DFT results

When the initial uptake of MoCl5 after the inhibitor pyridine (100 Pa; a full layer wherever it stays) on bare Mo(110) surface relative to amorphous Ta₂O₅ with 4.7 OH nm⁻² (at 10 Pa precursor) is calculated with transition-state theory on optB88-vdW//r2SCAN+rVV10 (no better than guessing on published processes) (remark: r2SCAN+rVV10 missed its lab check on sticking probabilities; first steps on ideal surfaces, not a film's selectivity; one patch of a glass that a learned potential made; the limits are for a further step that takes 1 s or no time; the slab has a lower form; this approach missed its lab check on selectivity; uptake on Mo(110) may be too high; uptake on Ta2O5 may be too high), the log10 uptake-rate ratio, Mo(110) over Ta₂O₅, at 400 °C (lower bound) is -6.7, the log10 uptake-rate ratio, Mo(110) over Ta₂O₅, at 550 °C (lower bound) is -8.7, the maximum log10 ratio of uptake rates, Mo(110) over Ta₂O₅, at 400 °C (upper bound) is 0.0 and the maximum log10 ratio of uptake rates, Mo(110) over Ta₂O₅, at 550 °C (upper bound) is 0.0.